Within r2SCAN+D4, indium (In) in Pm-3m, No. 221 is found to have an average DOS within approximately ±0.2 eV of the Fermi level of 0.515 states/eV per atom, an average band velocity magnitude at E_F of 13.85 10⁵ m/s, an elastic constant C11 of 89.82 GPa, an elastic constant C12 of 14.29 GPa and an elastic constant C44 of -5.57 GPa.

Within PBEsol, a 2D sheet of SnNb2S6 is found to have an average DOS within approximately ±0.2 eV of the Fermi level of 0.220 states/eV per atom.

tin (Sn) in R-3m, No. 166 was studied in PBE+D3, where its average DOS within approximately ±0.2 eV of the Fermi level equals 0.542 states/eV per atom.

Mn3CoPdNi in P4mm, No. 99 was studied in PBEsol, where its average DOS within approximately ±0.2 eV of the Fermi level equals 0.528 states/eV per atom, its spin polarization near the Fermi level equals 11.23 % and its max. atomic spin moment m_s equals 3.679 Bohr magnetons.

Within PBEsol, HfCoSi in F-43m is found to have an average DOS within approximately ±0.2 eV of the Fermi level of 1.451 states/eV per atom, an average band velocity magnitude at E_F of 1.712 10⁵ m/s, a spin polarization near the Fermi level of -24.13 %, a Hill-averaged shear modulus G_H of 50.08 GPa, a Young's modulus (Voigt–Reuss–Hill average) of 136.5 GPa and an elastic constant C11 of 265.4 GPa.

Sr2CrCoO6 in P4/mmm, No. 123 was studied in LAK, where its average DOS within approximately ±0.2 eV of the Fermi level equals 0.519 states/eV per atom, its spin polarization near the Fermi level equals 41.09 % and its max. atomic spin moment m_s equals 2.521 Bohr magnetons.

WPt in P4/mmm, No. 123 (uniaxial strain ∥ [110]: -4.5%) was studied in PBEsol, where its average DOS within approximately ±0.2 eV of the Fermi level equals 0.688 states/eV per atom, its average band velocity magnitude at E_F equals 4.765 10⁵ m/s, its E_strain equals 20.45 meV/atom and its σ_uniaxial (tensile > 0) equals -8.960 GPa.

Within AM05, Ti2PBr in P-6m2 is found to have an average DOS within approximately ±0.2 eV of the Fermi level of 0.611 states/eV per atom and an average band velocity magnitude at E_F of 2.246 10⁵ m/s.

Sc2CO in R-3m, No. 166 was studied in LDA, where its average DOS within approximately ±0.2 eV of the Fermi level equals 0.085 states/eV per atom.

Within PBEsol+SOC, HfZrCN in R3m (on the lattice of HfTaCN) is found to have an average DOS within approximately ±0.2 eV of the Fermi level of 0.225 states/eV per atom and an average band velocity magnitude at E_F of 8.865 10⁵ m/s.

Within LDA+SOC, NbTa3 in Cmmm is found to have an average DOS within approximately ±0.2 eV of the Fermi level of 1.518 states/eV per atom and an average band velocity magnitude at E_F of 4.244 10⁵ m/s.

ZrWN2 in P-6m2 (at 7.5 GPa) was studied in LAK, where its average DOS within approximately ±0.2 eV of the Fermi level equals 0.099 states/eV per atom.

Within PBE, a 2D sheet of YZrCl2 (strained +2.4% along both in-plane axes) is found to have an average DOS within approximately ±0.2 eV of the Fermi level of 0.902 states/eV per atom, an E_strain of 9.816 meV/atom and an average in-plane stress (tensile positive) of 2.277 N/m.

Ce3Tl in Pm-3m, No. 221 was studied in PBEsol, where its average DOS within approximately ±0.2 eV of the Fermi level equals 3.300 states/eV per atom, its average band velocity magnitude at E_F equals 1.247 10⁵ m/s, its spin polarization near the Fermi level equals 37.49 % and its max. atomic spin moment m_s equals 0.647 Bohr magnetons.

Li2Ta2P3Cl3 in Amm2, No. 38 was studied in PBE, where its average DOS within approximately ±0.2 eV of the Fermi level equals 0.371 states/eV per atom.

NbWS3Te in P3m1, No. 156 (+3% biaxial (0001) strain at constant perpendicular cell length) was studied in PBE, where its average DOS within approximately ±0.2 eV of the Fermi level equals 0.744 states/eV per atom.